Computed values

Compound  Case  Functional  Remark  Result
reaction of the HF2⁻ anion with WO2(OH)–OWO2OH (model compound for WO3) that cleaves the W–O linkage in water  1 M etchant, 4 more waters treated explicitly, bond from the metal to the incoming group forms first  ωB97M-V/SMD//B3LYP-D4  this method missed its lab check; includes the metal's uptake of water; the metal may hold too few waters; forms with a further bridge, which can be much lower, were left out  ΔE(INT3) from separated reactants, intact bond and new non-H2O group on the metal -175.5 kJ/mol; E_elec rel. to isolated reactants (TS4, W-O breaking) -149.7 kJ/mol; electronic energy of the product complex relative to the isolated reactants -164.4 kJ/mol
OH⁻-mediated breaking of the Si–H bond of SiH2(NH2)–H in water (cluster model for H-rich nitride or polysilazane)  3 additional explicit H₂O, etchant at 1 mol L⁻¹, associative reaction path  ωB97M-V/SMD//B3LYP-D4  this method missed its lab check  electronic energy change from the isolated reactants to intermediate 3 (adduct) -70.5 kJ/mol; E_elec rel. to isolated reactants (TS4, Si-H breaking) -19.5 kJ/mol; electronic energy of the fourth intermediate relative to the separated reactants (with the bond broken and a new group on the center) -57.0 kJ/mol; electronic energy of the fifth transition state relative to the separated reactants (Si-N breaks and 2 H transfers) -43.7 kJ/mol; electronic energy of the product complex relative to the isolated reactants -115.8 kJ/mol
aqueous Si-O bond cleavage by H3PO4 in the silylated oxide or low-k film cluster model Si(OH)3-OSi(CH3)3  3 additional explicit H₂O, etchant at 1 mol L⁻¹, associative reaction path  ωB97M-V/SMD//B3LYP-D4  this method missed its lab check  electronic energy change from the isolated reactants to intermediate 3 (adduct) 4.3 kJ/mol; electronic energy of TS4 (H transfer) relative to the separated reactants 6.7 kJ/mol; E(adduct INT4) − E(separated reactants) -8.8 kJ/mol; electronic energy change from the separated reactants to the fifth transition state (silicon–oxygen bond cleavage) -6.9 kJ/mol; electronic energy of the product complex relative to the isolated reactants -43.5 kJ/mol